HSE06 predicts that a Ni dopant on a Pd site in BaPd2Al9 (P6/mmm) (1 in every 4 substituted) has a density of states within about 0.4 eV of the Fermi energy of 0.291 states/eV per atom. r²SCAN gives a neutral Ti vacancy in TiNb2Sn (P4_2/mmc) (32-site supercell, all Δμ = 0 relative to the elemental phases) an energy of formation of 2.13 eV. r²SCAN gives a Se dopant on a P site (site 2 of 6) in In2AlP3 (P3m1) (x_Se = 4.17%) a calculated largest gap near EF of 1.258 eV and a calculated HOMO-LUMO energy gap ΔEHL of 0.000 eV. mBEEF gives Bi substituting for Ba (site 1 of 2) in BaTiO3 (C2221) (1 in 6) (remark: doubtful: it includes the strain energy of another functional's geometry) a substitution energy E_sub of 6.08 eV. vdW-DF-C09 gives Zr6N5 (C2/m) a density of states within about 0.4 eV of the Fermi energy of 0.365 states/eV per atom. MS0 gives Sb substituting for Te (4-fold site) in K6InTe4Cl (P63mc) (1 in 8) a M_tot per cell of 1 μB and a maximum spin magnetic moment on a single atom of 0.270 μB. PET-OMat-S (machine-learned potential) gives an Au dopant on a Ta site in L12 TaCo3 (Pm-3m) (1 in every 8 substituted) a substitution energy E_sub of 2.89 eV. HSE06 predicts that a neutral Pb antisite on the Te site (site 4 of 4) in Pb6SSeTe4 (P1) (36-site supercell, all Δμ = 0 relative to the elemental phases) (remark: doubtful: it includes the strain energy of another functional's geometry) has an energy of formation of 2.46 eV. PET-OMat-S+D3(BJ) (machine-learned potential) predicts that Cl substituting for S (site 5 of 6) in Zn7S6Te (P1) (1 in 12) has a substitution energy E_sub of 0.79 eV. LAK gives SnSi3S4Te4 (P1) (remark: doubtful: it includes the strain energy of another functional's geometry) a ΔEf of -0.36 eV per atom. LDA gives an Os dopant on a Ru site in Ba2MgRuO6 (Fm-3m) (1 in every 4 substituted) (remark: not the ground state; doubtful: it includes the strain energy of another functional's geometry) a substitution energy E_sub of -1.21 eV. HSE12s gives a neutral Y-on-In antisite in Y6RhIn2 (P-62m) (27-atom cell) a density of states within about 0.4 eV of the Fermi energy of 1.061 states/eV per atom. PBEsol predicts that O substituting for C (site 1 of 3) in TiHfCN (P4mm) (1 in 12) has a density of states within about 0.4 eV of the Fermi energy of 0.304 states/eV per atom. BLYP gives the (110) surface of Sc3TiIr4 (P4/mmm) (10.9 Å film) a density of states within about 0.2 eV of the Fermi energy of 0.677 states/eV per atom. r²SCAN predicts that a (11-20) slab of Ti4AuGaC2 (P-6m2) (film thickness 6.1 Å) has a nearest-neighbor distance averaged over all atoms of 2.201 Å, a separation of the film's two opposite outermost atomic planes of 4.531 Å and a minimum interatomic distance of 1.971 Å. r²SCAN predicts that Hf3Si2 (P4/mbm) has a density of states within about 0.4 eV of the Fermi energy of 0.619 states/eV per atom.